1. anatase-type tin dioxide in I41/amd: hybrid DFT (HSE06) computed least direct gap 3.95 eV, density 6.17 g/cm³, energy above competing phases 67 meV/atom [experiment: SnO2 (P42/mnm): band gap 3.7 eV (n-type); SnO2 (tetragonal, P42/mnm): density 6950 kg/m³ (293 K)]
2. diniobium carbide in Pnnm: DFT (r2SCAN) density 7.82 g/cm³, energy above competing phases 11 meV/atom, cohesive energy 7.41 eV/atom, states at Fermi level 0.40 per eV per atom [experiment: Nb2C (hexagonal): density 7.8 g/cm³ (298 K); Nb2C (hexagonal, P63/mmc): cohesive energy 8.1 eV per atom (atomization energy from thermochemical data at 298 K)]
3. Nb3Ir4Al2Sb3 in P-43m: r2SCAN+rVV10 volume 19.1 Å³ per atom
4. RbMg6BF16 in C2/m: DFT-PBEsol net moment 0.00 μB per atom
5. gallium germanium telluride in R-3m: r2SCAN+D4 shear modulus 22 GPa, Young's modulus 52 GPa
6. Sr2CuO2Cl in R-3m, (0001) surface, another cut: DFT (r2SCAN) (remark: may be polar) surface energy 1.47 J/m²
7. cesium ruthenium germanide (CsRu4Ge3) in P4/mmm: r2SCAN+rVV10 energy of formation 0.06 eV per atom
8. calcium hafnium oxide (Ca6HfO8) in Fm-3m, neutral Vac_{O} defect: DFT (r2SCAN) change of the net moment by a vacancy 0.00 μB